| Formula | Method | r(Mo–I) for the bond formed in the first product [Å] | Mayer bond order of the new Mo-I bond in the first product | Mo Hirshfeld charge (first product) [e] | Length of the newly formed Al–F bond in the second product [Å] | Mayer bond order (MBO) of the newly formed Al–F bond in the second product | net charge on Al in the second product from Hirshfeld population analysis [e] |
|---|---|---|---|---|---|---|---|
| the gas-phase ligand exchange MoF5 + AlI3 → MoF4I + AlFI2 | ωB97X-D3(BJ) | 2.54 | 1.31 | 0.90 | 1.64 | 1.14 | 0.50 |